Q: What does r2SCAN+U give for IrVO4 (C2/m)?
A: The computed least direct gap is 1.18 eV and the computed band gap with spin-orbit coupling is 1.03 eV.

Task: estimate the HSE06 result for β-YSF.
Answer: computed least direct gap 4.37 eV